At the r2SCAN+rVV10 level, Ba2SnSe3F2 (space group #62) shows a net magnetization of 0.00 Bohr magnetons per atom.
According to r2SCAN+rVV10, InSnS2Cl (space group Pnma) has an energy relative to competing phases of 23 meV per atom.
According to r2SCAN+rVV10, NiPd2Te3Se3 (space group #157) has a bulk modulus B of 67 GPa.
According to r2SCAN+rVV10, Li2Cu4Cd4ZnIn4GeSe16 (space group #25) has a bulk modulus B of 52 GPa.
According to DFT (r2SCAN), Ba2SrMgTa2O9 (space group #164) has a bulk modulus B of 149 GPa.
According to RPBE against the same mixture relaxed again, Ca18Mg5PtO24 (space group #2) (compare: mixture) has a RPBE formation energy with respect to the mixture of competing phases of 99 meV per atom.
According to DFT (r2SCAN), the (10-11) Nb5GaGe3 surface (space group #193) has a surface energy σ of 1.88 J/m2.
At the DFT (r2SCAN) level, V5B12 (space group #166) shows a G-modulus of 257 GPa and an elastic modulus (E) of 586 GPa.
According to DFT (r2SCAN), the (331) NiGaSb surface (space group #216) (nonmagnetic calculation) has a surface energy σ of 0.78 J/m2.
At the DFT (r2SCAN) level, Os3B4 (space group #194) shows a crystallographic density D_x of 14.91 g/cm^3, an energy relative to competing phases of -4 meV per atom, a cohesive energy (E_coh) of 7.30 eV per atom and a total density of states (TDOS) at E_F of 0.18 per eV per atom.
At the r2SCAN+rVV10 level, LiGe2(AsO4)3 (space group R-3c) shows an average volume per atom of 12.4 Å^3/atom.
At the r2SCAN+rVV10 level, Ba9Ga8C48 (space group #187) shows a Wulff-averaged surface energy of 0.71 J/m2, a percentage of total facet area from the dominant form in the equilibrium morphology of 75 %, a flatness of the equilibrium crystal shape of 6.61, an equilibrium crystal shape (ECS) elongation of 1, a sphericity of the Wulff shape of 0.56 and an energy of formation for a particle 5 nanometres in size of -0.043 eV per atom.